* AcCuP (P63/mmc): r2SCAN atomic volume 21.8 Å³/atom
* BeB2S4 (I-42m): r2SCAN atomic volume 14.0 Å³/atom